| Formula | System | Functional | Remark | Result |
|---|---|---|---|---|
| a-Al2O3/a-InGaZn4O7 stack | O vacancy (charge 0; 0.1 Å into the amorphous Al2O3 from the interface; nearest its centre are Zn at 1.2 Å, Al at 1.9 Å and Al at 2.3 Å) in a stack | PBEsol on HSE06 geometries | atoms' shifts narrowly missed their lab check; one small model of the interface; includes a wider rearrangement of the stack | defect-induced O 1s BE shift in the initial-state approximation (one atom, 2.6 Å from the defect center) 0.23 eV; defect-induced O 1s BE shift in the initial-state approximation (one atom, 2.7 Å from the defect center) 0.73 eV; initial-state O 1s BE shift due to the defect for the atom with the lower of 2 distinct values 2.8 Å from its center -0.22 eV; defect-induced initial-state O 1s binding-energy shift for one atom 2.8 Å from the defect center (higher-valued of 2 site types at that distance) 0.03 eV; defect-induced Al 2p BE shift in the initial-state approximation (one atom, 3.1 Å from the defect center) -0.42 eV; defect-induced O 1s BE shift in the initial-state approximation (one atom, 3.1 Å from the defect center) 0.05 eV |
| orthorhombic Hf0.5Zr0.5O2(100) on amorphous SiO2 | O vacancy (charge 0; 0.6 Å into the amorphous SiO2 from the interface; nearest its centre are O at 1.4 Å, O at 2.1 Å and Hf at 2.3 Å) in a stack | PBEsol on HSE06 geometries | atoms' shifts narrowly missed their lab check; one small model of the interface; the alloy is an ordered stand-in; includes a wider rearrangement of the stack | initial-state O 1s BE shift due to the defect for the atom with the lower of 2 distinct values 2.9 Å from its center -0.03 eV; defect-induced initial-state O 1s binding-energy shift for one atom 2.9 Å from the defect center (higher-valued of 2 site types at that distance) 0.03 eV; initial-state O 1s BE shift due to the defect for the atom with the lower of 2 distinct values 3.0 Å from its center -0.08 eV; defect-induced O 1s XPS binding energy shift in the initial-state approximation, averaged over the 2 atoms forming the higher-valued of 2 sets located 3.0 Å from the center of the defect 0.01 eV; defect-induced O 1s BE shift in the initial-state approximation (one atom, 3.1 Å from the defect center) 0.05 eV; defect-induced Si 2p BE shift in the initial-state approximation (one atom, 3.3 Å from the defect center) -0.20 eV |
| (001) silicon with HfO2 over a nitrogen-containing SiO2 interlayer | Si dangling bond (backed by two Si and one O) with added F (charge 0; 0.2 Å into the amorphous SiO2 from the Si/SiO2 interface at the channel's lower face; nearest its centre are F at 0.8 Å, Si at 0.8 Å and O at 2.0 Å) in a stack | PBEsol on HSE06 geometries | atoms' shifts narrowly missed their lab check; one small model of the interface | defect-induced O 1s BE shift in the initial-state approximation (one atom, 4.4 Å from the defect center) -0.02 eV; defect-induced O 1s BE shift in the initial-state approximation (one atom, 4.6 Å from the defect center) -0.04 eV |
| a-SiO2/a-InGaZnO4 stack | O vacancy with added F (charge +1; 5.7 Å into the amorphous SiO2 from the interface; nearest its centre are F at 0.2 Å, Si at 1.6 Å and O at 2.5 Å) in a stack | PBEsol on HSE06 geometries | atoms' shifts narrowly missed their lab check; one small model of the interface | defect-induced O 1s BE shift in the initial-state approximation (one atom, 3.9 Å from the defect center) 0.16 eV; defect-induced O 1s BE shift in the initial-state approximation (one atom, 4.0 Å from the defect center) -0.01 eV; defect-induced Si 2p BE shift in the initial-state approximation (one atom, 4.0 Å from the defect center) 0.20 eV; defect-induced Si 2p BE shift in the initial-state approximation (one atom, 4.1 Å from the defect center) 0.10 eV; defect-induced O 1s BE shift in the initial-state approximation (one atom, 4.2 Å from the defect center) 0.09 eV; defect-induced Si 2p BE shift in the initial-state approximation (one atom, 4.3 Å from the defect center) 0.05 eV |
| amorphous HfO2 film on a monolayer of WS2 | O vacancy (charge +2; 2.1 Å into the amorphous HfO2 from the interface; nearest its centre are O at 1.9 Å, O at 2.4 Å and Hf at 2.4 Å) in a stack | PBEsol on HSE06+D3(BJ) geometries | atoms' shifts narrowly missed their lab check; one small model of the interface; includes a wider rearrangement of the stack | defect-induced O 1s BE shift in the initial-state approximation (one atom, 2.6 Å from the defect center) 0.54 eV; initial-state O 1s BE shift due to the defect for the atom with the lower of 2 distinct values 2.8 Å from its center 0.06 eV; defect-induced initial-state O 1s binding-energy shift for one atom 2.8 Å from the defect center (higher-valued of 2 site types at that distance) 0.70 eV; defect-induced O 1s BE shift in the initial-state approximation (one atom, 3.2 Å from the defect center) 0.37 eV; defect-induced O 1s BE shift in the initial-state approximation (one atom, 3.5 Å from the defect center) 0.03 eV; defect-induced Hf 4f BE shift in the initial-state approximation (one atom, 3.6 Å from the defect center) 0.52 eV |